DFT results

compound & space group & case & theory & remark & result \\
\hline
Mg₂Ni₃O₈ (magnesium nickel oxide) & C2/m & S at the O position (next to 1 Mg and 2 Ni), 1-in-16 replacement & SCAN+rVV10 & doubtful: it includes the strain energy of another functional's geometry & substitutional energy 1.71 eV \\
In₇GaSe₈ (indium gallium selenide) & Cm & sheet, N = 2 layers & HSE12s+SOC & doubtful & E_vac − E_CBM 4.19 eV \\
MnNi3 & I4/mmm & (100) surface, 3.5 Å film & r2SCAN meta-GGA & not the ground state & density of electronic states g(E) within roughly 0.2 eV on either side of the Fermi level 1.000 states/eV per atom; spin polarization P close to the Fermi level -67.00 %; highest spin moment of any atom 4.101 μ_B \\
RbKC₂ (rubidium potassium carbide) & Pnma & (010) face, t_film = 14.3 Å & r²SCAN+D3(BJ)-ATM & - & surface energy γ 0.35 J/m^2 \\
W2NiB2 & Immm & (010) surface, 4.5 Å film & HSE06 hybrid DFT & doubtful: it includes the strain energy of another functional's geometry & surface energy γ 3.25 J/m^2 \\
Mo-Ir compound MoIr₂ & I4₁/amd & - & r2SCAN meta-GGA & - & lattice parameter a 3.881 Å; c-axis lattice parameter 23.18 Å; crystal density 18.28 g/cm³; average distance from each atom to its closest neighbor 2.717 Å; smallest interatomic separation 2.715 Å \\
clinopyroxene MgGeO₃ & C2/c & P at the O position (site 2 of 3), 1-in-24 replacement & HSE06 hybrid DFT & - & lattice parameter a 9.682 Å; lattice parameter b 9.163 Å; c-axis lattice parameter 5.216 Å; mean distance between the dopant and the closest atom 2.136 Å; relative change in volume per atom 3.947 % \\
Ti2CSb & R-3m & neutral O interstitial, 28-atom cell, from the pure elements & HSE06 hybrid DFT & doubtful: it includes the strain energy of another functional's geometry & E_form -2.21 eV \\